Calculated properties

Compound; Space group; Method; Calculated energy band gap [eV]
Ag2Al6AsP3Te4; No. 42; HISS; 1.54
zirconium tantalum aluminum carbide (ZrTaAlC); No. 44; HSE12s; 0.00